crystal, symmetry, theory, Mn-projected mean phonon frequency [cm⁻¹], Pt-projected mean phonon frequency [cm⁻¹]
MnPt5, Cmmm, r²SCAN, 194, 121